| Compound | Space group | Case | Theory | Remark | Result |
|---|---|---|---|---|---|
| Ca1 Ge2 Mn2 Sc1 | P-3m1, trigonal | spins 120° spiral | PBEsol | - | density of electronic states g(E) within roughly 0.4 eV on either side of the Fermi level 0.835 states/eV per atom; largest local spin magnetic moment μ_spin 3.020 Bohr magnetons; energy difference ΔE with respect to the FM-initialised solution 32.75 meV per Mn atom |
| C2 N5 Nb7 | Immm, orthorhombic | - | LDA | - | density of electronic states g(E) within roughly 0.4 eV on either side of the Fermi level 0.436 states/eV per atom |
| Co2 Ge1 | Pnma, orthorhombic | spins ferromagnetic | PBEsol | - | density of electronic states g(E) within roughly 0.4 eV on either side of the Fermi level 1.114 states/eV per atom; spin polarisation in the vicinity of the Fermi level -14.96 %; largest local spin magnetic moment μ_spin 0.518 Bohr magnetons |
| Mo1 Nb1 Se4 | R3m, rhombohedral | at 8 GPa | BEEF-vdW | - | density of electronic states g(E) within roughly 0.4 eV on either side of the Fermi level 0.370 states/eV per atom |
| La4CoRh5Sn4 | Pm | - | BEEF-vdW | doubtful: the average over energy may be far from the value at the Fermi level itself, and can even change the other way | density of electronic states g(E) within roughly 0.4 eV on either side of the Fermi level 0.684 states/eV per atom |
| La3 Ni2 S6 | I4/mmm, tetragonal | +2.4% biaxial strain in the (001) plane, other dimensions held | r2SCAN+rVV10+SOC | - | density of electronic states g(E) within roughly 0.4 eV on either side of the Fermi level 0.481 states/eV per atom; strain energy 16.04 meV per atom; average in-plane stress (σxx + σyy)/2 (tensile > 0) 4.582 GPa |
| Al11 Ti5 | P4mm, tetragonal | +2.4% uniaxial strain along [110] | r²SCAN | - | density of electronic states g(E) within roughly 0.4 eV on either side of the Fermi level 0.444 states/eV per atom; strain energy 5.639 meV per atom; uniaxial normal stress (compression negative) 4.851 GPa |
| Zn2SbV3O8 | R-3m | - | PBEsol | not the ground state | density of electronic states g(E) within roughly 0.4 eV on either side of the Fermi level 0.448 states/eV per atom; spin polarisation in the vicinity of the Fermi level 72.14 %; GH 57.96 GPa; Hill-averaged Young's modulus 154.5 GPa; elastic stiffness constant C11 205.5 GPa; elastic stiffness constant C12 96.02 GPa |
| Au6 Sn5 | C2/c, monoclinic | +1.5% biaxial strain in the (001) plane | AM05 | - | density of electronic states g(E) within roughly 0.4 eV on either side of the Fermi level 0.383 states/eV per atom |
| GeSi4C2 | R3m | - | r²SCAN | - | density of electronic states g(E) within roughly 0.4 eV on either side of the Fermi level 0.157 states/eV per atom |
| NbW4CrN6 | P-6m2 | spins ferromagnetic | SCAN | - | density of electronic states g(E) within roughly 0.4 eV on either side of the Fermi level 0.622 states/eV per atom; largest local spin magnetic moment μ_spin 0.000 Bohr magnetons |
| Ag2 Bi1 Ga1 Se4 | P-1, triclinic | C2/m order | WC | - | density of electronic states g(E) within roughly 0.4 eV on either side of the Fermi level 0.251 states/eV per atom |